| Crystal | Symmetry | Case | Theory | Result |
|---|---|---|---|---|
| MoSi2 | I4/mmm | Cl migration by the interstitial mechanism, on the way Cl takes a site of Si and pushes that atom out, at the highest saddle for diffusion within the (001) plane, Cl next to 3 Si and 3 Mo, host Si displaced off the lattice sites | DFT (r2SCAN) | smallest ħω of the three localized Cl modes in a rigid host lattice 29 meV; ħω_2 of Cl in the frozen host (ω$_1$ ≤ ω$_2$ ≤ ω$_3$) 34 meV; ħω_max of the three Cl modes (fixed host) 35 meV |
| Mg-Hf co-doped wurtzite AlN with 8.33% Mg and 8.33% Hf on the cation sites | - | uniform switching path through layered-hexagonal, (0001) film, ε$_{biax}$ = -1%, one quasirandom Al$_{40}$Mg$_4$Hf$_4$N$_{48}$ cell | HSE06 on r2SCAN+rVV10 geometries | calculated bandgap energy (at the transition state) 3.07 eV |